Crystal; Case; Theory; Remark; NQCC C_Q for ¹⁷O [MHz]
a-InGaZnO4 (low density, 4.75 g/cc); "O atom (bonded to 2 In and 1 Ga; 3.94 Å from the defect) at interstitial H (charge -1; as a hydroxyl; nearest metals Zn at 2.5 Å, In at 2.8 Å, Ga at 2.9 Å, In at 2.9 Å and Ga at 3.5 Å)"; LAK on r2SCAN geometries; "such values missed their lab check; a learned potential made the glass; it may ionize in a larger cell; metals trap two of the electrons, and in HSE06 such forms are almost never as stable as charge +1; includes a lasting rearrangement of the glass"; 5.76